Calculated properties

| crystal | space group | system | method | remark | result |
|---|---|---|---|---|---|
| Pt | Fm-3m | free-standing 1.48 nm diameter [100] nanowire, 45 atoms per repeat | DFT (PBEsol) | not checked against measurements | per-atom excess energy E$_{exc}$ vs. bulk (0 K) 0.621 eV/atom; excess energy normalized by the nominal surface area at 0 K 2.45 J/m² |
| cobalt | P6$_3$/mmc, hexagonal | unsupported 1.06-nm-thick nanosheet with (10$\bar{1}$0) faces, made, 10 atomic layers, both faces Co-terminated and cut 0.71 Å above the next layer | RPBE on rescaled PBEsol geometries | not checked against measurements | per-atom excess energy E$_{exc}$ vs. bulk (0 K) 0.255 eV/atom; excess energy normalized by the nominal surface area at 0 K 2.00 J/m² |
| Ru2Si | Pnma | free-standing 0.45 nm diameter [010] nanowire, 5 atoms per repeat, as Ru3Si2 | r2SCAN meta-GGA | not checked against measurements; magnetic here, unlike the bulk, perhaps spuriously | E − E$_{bulk}$ per atom (0 K, μ of excess atoms set to that of diamond-cubic Si) 1.836 eV/atom; surface energy per nominal area at 0 K (excess atoms referenced to diamond-cubic Si) 2.57 J/m² |
| Al | Fm-3m | free-standing 0.55 nm diameter [100] nanowire, 6 atoms per repeat | RPBE on rescaled r²SCAN geometries | not checked against measurements; partly reconstructed from the ideal cut | per-atom excess energy E$_{exc}$ vs. bulk (0 K) 0.745 eV/atom; excess energy normalized by the nominal surface area at 0 K 1.00 J/m² |